Formula  Space group  System  Functional  Remark  Result
ZnTa2O6 (zinc tantalate)  P4_2/mnm, tetragonal  (100) surface, 7.1-Å-thick slab  vdW-DF3-opt2  -  IP 7.66 eV
WNi7  P-6m2  Mn substituting for Ni (site 3 of 3), 1 in 21  PET-OMat-S (machine-learned potential)  -  substitution energy E_sub 0.13 eV
RuFeRhGa intermetallic  F-43m, cubic  (110) surface, 8.4-Å-thick slab  GGA-PBEsol  -  work function φ 4.82 eV
HfTiSnS6  R3  sheet, 1 layer  MS1  doubtful: it includes the strain energy of another functional's geometry  formation energy -1.08 eV/atom
beryllium cadmium selenide BeCdSe2  Pna2_1, orthorhombic  (100) surface, 6.7-Å-thick slab  r²SCAN  -  IP 6.18 eV
Hf2PtAu intermetallic  P2_1/m, monoclinic  (100) surface, 10.2-Å-thick slab  r²SCAN  -  work function φ 3.89 eV
Sc6Ge2PS3  C2/m, monoclinic  -  HSE03  -  density of electronic states g(E) within roughly 0.4 eV on either side of the Fermi level 0.196 states/eV per atom
zirconium titanium nitride Zr5Ti3N8  P4/mmm, tetragonal  -  r2SCAN+SOC  -  density of electronic states g(E) within roughly 0.4 eV on either side of the Fermi level 0.373 states/eV per atom
Hf3ZrCo2 intermetallic  Pmc2_1, orthorhombic  substitutional rhodium on the cobalt site (next to 5 Hf and 2 Zr), site fraction 1/8  r²SCAN  -  density of electronic states g(E) within roughly 0.4 eV on either side of the Fermi level 0.685 states/eV per atom
KMgCl3  P4/mbm  neutral Cl vacancy (2-fold site), 40-atom cell  LDA  doubtful: a missing or small moment may come from starting with too little spin, or none  M_tot per cell 0.000 μ_B; maximum spin magnetic moment on a single atom 0.000 μ_B
HfTiCu intermetallic  I4mm, tetragonal  -  vdW-DF2  -  density of electronic states g(E) within roughly 0.2 eV on either side of the Fermi level 0.671 states/eV per atom; avg. Fermi velocity vF 3.292 10⁵ m/s
AlB3P3As  Pm, monoclinic  substitutional selenium on the arsenic site, site fraction 1/8  WC  doubtful: it includes the strain energy of another functional's geometry  substitution energy E_sub 0.91 eV